formula & space group & system & theory & remark & E$_{surf}$ [J m⁻²] \\
\hline
ordered AlP$_{0.2}$Sb$_{0.8}$ & R3m, rhombohedral & (11$\bar{2}$0) surface, slab thickness = 6.4 Å & N12 & doubtful: it includes the strain energy of another functional's geometry & 0.57 \\